Within transition-state theory on rev-vdW-DF2//r2SCAN+rVV10, the reaction C6H11O* + H2 → C6H12O + H* at a full inhibitor layer of 3-hexyne (bound by hexyne + H* → C6H11*; 2.7 per nm²) on a-MoO3 with 4.1 OH/nm² (Mo native oxide model) (at a gas pressure of 10 Pa, in a 1.46 nm² simulation cell) (remark: r2SCAN+rVV10 missed its lab check on layers' densities and losses; one patch of a glass that a learned potential made; the loss may only thin the layer; with estimated vibrations) is found to have a log10 of the site-normalized net reaction rate in s⁻¹ at 150 °C, with competing channels neglected of -22.5, a log10 of the site-normalized net reaction rate in s⁻¹ at 250 °C, with competing channels neglected of -17.6, a log10 of the site-normalized net reaction rate in s⁻¹ at 350 °C, with competing channels neglected of -14.2 and a log10 of the site-normalized net reaction rate in s⁻¹ at 450 °C, with competing channels neglected of -11.7. The reaction O-H* + Hf(OtBu)4 → O-Hf(OtBu)3* + tBuOH (Hf(OtBu)4 = tetrakis(tert-butoxo)hafnium) on a-Si2N2O (NH2: 1.7 nm⁻², OH: 3.4 nm⁻², NH: 3.4 nm⁻²) (in-plane cell area 1.18 nm²) was studied in rev-vdW-DF2//r2SCAN+rVV10 (remark: r2SCAN+rVV10 missed its lab check on barriers; a lower, reacted state exists; crowded by its periodic images; its edge-sharing tetrahedra may be unusually reactive; one patch of a glass that a learned potential made; the slab has a lower form), where its activation energy Ea referenced to the adsorbed state equals 0.32 eV. Within transition-state theory on rev-vdW-DF2//r2SCAN+rVV10, the reaction Co(C5H5)* + H2 → CoH(C5H5)* + H* (with that H on an atom that held the fragment) on amorphous Si3N4 with 4.3 NH2 and 4.3 NH per nm², carrying the product of N-H* + CoCp2 → N-Co(C5H5)* + CpH (at a gas pressure of 10 Pa, in a 1.16 nm² simulation cell) (remark: not checked against measurements; a bond of the adsorbed molecule is much longer than in the gas; includes a rearrangement of the surface; its edge-sharing tetrahedra may be unusually reactive; one patch of a glass that a learned potential made; the precursor's own reaction is doubtful; the reference surface relaxed to a lower form; the slab has a lower form) is found to have an Arrhenius activation energy for reaction from the adsorbed state (250 °C) of 0.72 eV, a log10 of the first-order rate constant for reaction of the adsorbed species, in s⁻¹, at 250 °C of 6.4 and a log10 of the site-normalised forward rate (s⁻¹) at 250 °C, reverse step neglected of -2.5. Within transition-state theory on optB88-vdW//r2SCAN+rVV10, the reaction [C2H3O2]* + CoCp(CO)2 → [C2H3O2]Co(C5H5)(CO)* + CO (CoCp(CO)2 = dicarbonyl(cyclopentadienyl)cobalt) at a full inhibitor layer of acetic acid (bound by AcOH + OH* → C2H3O2* + H2O; 0.7 per nm²) on methylated amorphous SiO2 (a model of SiOCH), with 2.8 Si-CH3 and 1.4 OH per nm² (1.45 nm² cell, gas at 10 Pa) (remark: not checked against measurements; one patch of a glass that a learned potential made; the slab may have a lower form; with estimated vibrations) is found to have a log10 of the first-order rate constant for reaction of the adsorbed species, in s⁻¹, at 250 °C of -8.6. Within HSE06-D3(BJ)//r2SCAN+rVV10, the reaction Si-H* + Ru(dmbd)(CO)3 → Si-Ru(CO)3(dmbd·H)* (Ru(dmbd)(CO)3 = tricarbonyl(2,3-dimethylbutadiene)ruthenium) on H-passivated 4H-SiC(0001) with one H atom per top-layer Si (in-plane cell area 0.98 nm²) (remark: not checked against measurements; on the hexagonally stacked one of this polytype's two terraces) is found to have an energy of the adsorbed products relative to the separated reactants of 0.94 eV. Within transition-state theory on r2SCAN+rVV10, tricarbonyl(cycloheptatriene)molybdenum adsorbed on a full inhibitor layer of acetylacetone (enol) (bound by Hacac → C5H7O2* + ½ H2; 3.4 per nm²) on bare TiN(100) slab (at a gas pressure of 10 Pa, in a 1.78 nm² simulation cell) (remark: not checked against measurements; its electronic state is in doubt; with estimated vibrations) is found to have a log₁₀ of the equilibrium fractional surface coverage of the undissociated molecule at 250 °C, reactions excluded of -8.9. Within optB88-vdW//r2SCAN+rVV10, the reaction [C6H4N3]* + Hf(NMe2)4 → NMe2* + [C6H4N3]Hf(NMe2)3* (Hf(NMe2)4 = tetrakis(dimethylamido)hafnium) at a full inhibitor layer of benzotriazole (bound by benzotriazole + OH* → C6H4N3* + H2O; 4.2 per nm²) on amorphous HfO2 with 6.7 OH/nm² (in-plane cell area 1.19 nm²) (remark: not checked against measurements; from a constrained structure, not a true saddle; one patch of a glass that a learned potential made) is found to have a transition-state energy relative to the separated reactants of 1.23 eV and an activation energy Ea referenced to the adsorbed state of 2.32 eV. Within transition-state theory on optB88-vdW//r2SCAN+rVV10, the reaction O-H* + MoCl5 → O-MoCl4* + HCl at a full inhibitor layer of FC6H4NH2 (bound by FC6H4NH2 + OH* → C6H5NF* + H2O; 3.6 per nm²), less one molecule per cell, on amorphous Al2O3 with 7.2 OH/nm² (at a gas pressure of 10 Pa, in a 1.11 nm² simulation cell) (remark: not checked against measurements; one patch of a glass that a learned potential made; the slab has a lower form; with estimated vibrations) is found to have an Arrhenius activation energy for reaction from the adsorbed state (400 °C) of 0.64 eV, a log10 of the first-order rate constant for reaction of the adsorbed species, in s⁻¹, at 400 °C of 9.7 and a log10 of the reaction probability at 400 °C of -0.8. The reaction [C4H9S]* + MoO2Cl2 → Cl* + [C4H9S]MoO2Cl at a full inhibitor layer of butanethiol (bound by BuSH → C4H9S* + ½ H2; 5.0 per nm²), less one molecule per cell, on Mo(110), with half a layer of O in threefold hollows (2×1) (1.82 nm² cell, gas at 10 Pa) was studied in transition-state theory on rev-vdW-DF2//r2SCAN+rVV10 (remark: not checked against measurements; from a constrained structure, not a true saddle; the products lie above the transition state; the reference layer relaxed to a lower form; the top may be a constrained point on the way into the layer; with estimated vibrations), where its Arrhenius activation energy for reaction from the adsorbed state (400 °C) equals 0.19 eV, its log10 of the first-order rate constant for reaction of the adsorbed species, in s⁻¹, at 400 °C equals 10.4, its lg(k_rev/s⁻¹), T = 400 °C equals 11.0 and its log10 of the reaction probability at 400 °C equals -4.7. The reaction Hf(NMe2)4 → Hf(NMe2)3* + NMe2* (Hf(NMe2)4 = tetrakis(dimethylamido)hafnium) at a full inhibitor layer of diethyl disulfide (bound by Et2S2 → 2 C2H5S*; 2.5 per nm²) on bare ruthenium(0001) (at a gas pressure of 10 Pa, in a 1.57 nm² simulation cell) was studied in transition-state theory on r2SCAN+rVV10 (remark: not checked against measurements; the inhibitors move aside, over an unknown barrier; the product can fall back, so it assumes a further step that takes 1 s; with estimated vibrations), where its log10 of the site-normalized net reaction rate in s⁻¹ at 150 °C, with competing channels neglected equals -34.5, its log10 of the site-normalized net reaction rate in s⁻¹ at 250 °C, with competing channels neglected equals -31.7 and its log10 of the site-normalized net reaction rate in s⁻¹ at 350 °C, with competing channels neglected equals -29.8. The reaction O-H* + Hf(NEtMe)4 → O-Hf(NEtMe)3* + HNEtMe (Hf(NEtMe)4 = tetrakis(ethylmethylamido)hafnium) on disordered RuO2 layer on Ru(0001), with 3.8 OH per nm² (a model of ruthenium's native oxide) (at a gas pressure of 10 Pa, in a 1.57 nm² simulation cell) was studied in transition-state theory on r2SCAN+rVV10 (remark: this method missed its lab check on sticking probabilities; a by-product's leaving isn't counted; a lower path may exist; a lower, reacted state exists; a structure isn't fully relaxed; assumes that the by-product leaves before the product settles; includes a change of the surface's moments; includes a rearrangement of the surface; its electronic state is in doubt; one patch of a glass that a learned potential made; the product can fall back, so it assumes a further step that takes 1 s; with estimated vibrations), where its log10 of the site-normalized net reaction rate in s⁻¹ at 150 °C, with competing channels neglected equals 2.5, its log10 of the site-normalized net reaction rate in s⁻¹ at 250 °C, with competing channels neglected equals 2.5, its log10 of the site-normalized net reaction rate in s⁻¹ at 350 °C, with competing channels neglected equals 3.8 and its log10 of the site-normalized net reaction rate in s⁻¹ at 450 °C, with competing channels neglected equals 4.0. The reaction MoF6 → MoF5* + F* at a full inhibitor layer of aniline (bound by aniline → C6H6N* + ½ H2; 2.7 per nm²), less one molecule per cell, on bare tungsten(110) (in-plane cell area 1.48 nm²) was studied in r2SCAN+rVV10 (remark: not checked against measurements), where its energy of the adsorbed products relative to the separated reactants equals -4.87 eV. The reaction O-H* + Ru(tmm)(CO)3 → O-Ru(CO)3(tmm·H)* (Ru(tmm)(CO)3 = tricarbonyl(trimethylenemethane)ruthenium) on Si(100)(2×1) saturated with one OH/H pair per dimer (all OH on one side of the row) (in-plane cell area 1.18 nm²) was studied in optB88-vdW//r2SCAN+rVV10 (remark: not checked against measurements), where its energy of the adsorbed products relative to the separated reactants equals -0.73 eV. Within transition-state theory on HSE06-D3(BJ)//r2SCAN+rVV10, MoO2Cl2 adsorbed on a full inhibitor layer of acetylacetone (enol) (bound by Hacac + OH* → C5H7O2* + H2O; 2.8 per nm²), less one molecule per cell, on wurtzite CoO(0001) with 5.7 bridging OH per nm² (a model of native cobalt oxide) (in-plane cell area 1.40 nm²) (remark: not checked against measurements; with estimated vibrations) is found to have an Arrhenius Ea for molecular desorption at 400 °C of 3.22 eV, a 250 °C rate constant for desorption as the intact molecule, as log10(k/s⁻¹) of -13.3, a 400 °C rate constant for desorption as the intact molecule, as log10(k/s⁻¹) of -6.4 and a 550 °C rate constant for desorption as the intact molecule, as log10(k/s⁻¹) of -2.0. The reaction Hf(NMe2)4 → Hf(NMe2)3* + NMe2* (Hf(NMe2)4 = tetrakis(dimethylamido)hafnium) at a full inhibitor layer of butanethiol (bound by BuSH → C4H9S* + ½ H2; 6.5 per nm²) on bare NiAl(110) slab (at a gas pressure of 10 Pa, in a 0.92 nm² simulation cell) was studied in transition-state theory on rev-vdW-DF2//r2SCAN+rVV10 (remark: not checked against measurements; a product has no bond to the surface, and might desorb; a surface atom is drawn up, over an unknown barrier; an inhibitor lifts off the surface, over an unknown barrier; an unconfirmed saddle; crowded by its periodic images; includes a rearrangement of the surface; the product can fall back, so it assumes a further step that takes 1 s; with estimated vibrations), where its log10 of the site-normalized net reaction rate in s⁻¹ at 150 °C, with competing channels neglected equals -34.8, its log10 of the site-normalized net reaction rate in s⁻¹ at 250 °C, with competing channels neglected equals -31.9 and its log10 of the site-normalized net reaction rate in s⁻¹ at 350 °C, with competing channels neglected equals -29.9. The reaction Ru(EtCp)2 → C14H17Ru* + H* (by C-H scission; Ru(EtCp)2 = bis(ethylcyclopentadienyl)ruthenium) at a full inhibitor layer of butanethiol (bound by BuSH → C4H9S* + H*; 2.5 per nm²), less one molecule per cell, on bare TiC(100) slab (in-plane cell area 1.21 nm²) was studied in optB88-vdW//r2SCAN+rVV10 (remark: not checked against measurements; an unconfirmed saddle), where its transition-state energy relative to the separated reactants equals 0.78 eV, its activation energy Ea referenced to the adsorbed state equals 2.18 eV and its TS energy on the inhibited surface relative to that on the uninhibited surface, each at its best site equals 0.13 eV. The reaction Hf(NMe2)4 → C8H23HfN4* + H* (by C-H scission; Hf(NMe2)4 = tetrakis(dimethylamido)hafnium) at a full inhibitor layer of butanal (bound by butanal → C4H7O* + ½ H2; 6.1 per nm²) on bare cobalt(0001) (at a gas pressure of 10 Pa, in a 1.47 nm² simulation cell) was studied in transition-state theory on rev-vdW-DF2//r2SCAN+rVV10 (remark: not checked against measurements; a structure isn't fully relaxed; from a constrained structure, not a true saddle; the final products' energy is unknown; the inhibitors move aside, over an unknown barrier; with estimated vibrations), where its log10 of the site-normalized net reaction rate in s⁻¹ at 150 °C, with competing channels neglected equals -64.4, its log10 of the site-normalized net reaction rate in s⁻¹ at 250 °C, with competing channels neglected equals -53.1 and its log10 of the site-normalized net reaction rate in s⁻¹ at 350 °C, with competing channels neglected equals -45.5. Within transition-state theory on HSE06-D3(BJ)//r2SCAN+rVV10, the reaction O-H* + Mo(cht)(CO)3 → O-Mo(CO)3(cht·H)* (Mo(cht)(CO)3 = tricarbonyl(cycloheptatriene)molybdenum) on hydroxylated (-111) surface of monoclinic ZrO2, with 4.5 bridging OH groups per nm² (at a gas pressure of 10 Pa, in a 1.33 nm² simulation cell) (remark: r2SCAN+rVV10 missed its lab check on sticking probabilities; a lower, reacted state exists; includes a rearrangement of the surface) is found to have an Arrhenius activation energy for reaction from the adsorbed state (250 °C) of 0.68 eV, a log10 of the first-order rate constant for reaction of the adsorbed species, in s⁻¹, at 250 °C of 5.7 and a log10 of the site-normalised forward rate (s⁻¹) at 250 °C, reverse step neglected of 2.0. Within transition-state theory on rev-vdW-DF2//r2SCAN+rVV10, (1-ethyl-1,4-cyclohexadiene)(ethylbenzene)ruthenium adsorbed on a full inhibitor layer of pyridine (bound by pyridine → C5H4N* + ½ H2; 4.7 per nm²), less one molecule per cell, on bare Cu(111) (1.48 nm² cell) (remark: not checked against measurements; with estimated vibrations) is found to have an Arrhenius Ea for molecular desorption at 250 °C of 0.69 eV, a 150 °C rate constant for desorption as the intact molecule, as log10(k/s⁻¹) of 10.9 and a 250 °C rate constant for desorption as the intact molecule, as log10(k/s⁻¹) of 12.4. GeCl4 adsorbed on chlorine-passivated Si0.5Ge0.5(100)-(2×1) surface with a single Cl on every dimer atom (at a gas pressure of 10 Pa, in a 1.22 nm² simulation cell) was studied in transition-state theory on r2SCAN+rVV10 (remark: not checked against measurements; one random arrangement of the alloy), where its log₁₀ of the equilibrium fractional surface coverage of the undissociated molecule at 250 °C, reactions excluded equals -9.7. Within RPBE//r2SCAN+rVV10, the reaction Ru(tmm)(CO)3 → C7H5O3Ru* + H* (by C-H scission; Ru(tmm)(CO)3 = tricarbonyl(trimethylenemethane)ruthenium) on bare WC(0001), W termination (in-plane cell area 0.88 nm²) (remark: r2SCAN+rVV10 missed its lab check on barriers) is found to have a transition-state energy relative to the separated reactants of -2.50 eV. Within transition-state theory on HSE06-D3(BJ)//r2SCAN+rVV10, the reaction Ru(CO)3(dmbd·H)* + H2 → RuH(CO)3(dmbd·H)* + H* (with that H on an atom that held the fragment) on amorphous WO3 with 4.1 OH per nm² (a model of tungsten's native oxide), carrying the product of O-H* + Ru(dmbd)(CO)3 → O-Ru(CO)3(dmbd·H)* (1.46 nm² cell, gas at 10 Pa) (remark: not checked against measurements; an unconfirmed saddle; one patch of a glass that a learned potential made; with estimated vibrations) is found to have a log10 of the first-order rate constant for reaction of the adsorbed species, in s⁻¹, at 250 °C of 0.7.